Computed values

| Compound | Space group | Case | Functional | Formation enthalpy [eV atom⁻¹] |
|---|---|---|---|---|
| VCr2Cu | P4/mmm, tetragonal | - | r2SCAN | 0.2 |
| V2MoO8 | C2/m, monoclinic | - | r2SCAN+rVV10 | -2.3 |
| KBa5Hf4OsReO18 | P2/m, monoclinic | - | r2SCAN | -3.1 |
| spinel MgTi2O4 | - | spin polarization neglected | r2SCAN | -3.1 |
| Ag2RhSiSe5 | P-1 | - | r2SCAN+rVV10 | -0.2 |
| IrZn4C3 | P-1, triclinic | - | r2SCAN | -0.1 |
| Li2Ti2VN5 | Cm, monoclinic | - | r2SCAN | -1.3 |
| Sr2VO4F | P21/c, monoclinic | - | r2SCAN | -3.3 |
| BaGa3SbO5 | C2 | - | r2SCAN | -2.0 |
| LiSbSe2 | Cm, monoclinic | - | r2SCAN | -0.7 |
| InVTe3 | P21/m, monoclinic | - | r2SCAN+rVV10 | -0.5 |
| La2PNSe4 | P21, monoclinic | - | r2SCAN+rVV10 | -1.5 |